{"formula": "gas-phase reaction cyclo[C(CH2CH3)CH2CH2CH2CH2CH] → cyclo[C(CH2)CH2CH2CH2CH2CH] + CH3", "xc": "CCSD(T)//PBE0-D3(BJ)", "ΔHr(T = 298 K) [kJ mol⁻¹]": 314.3}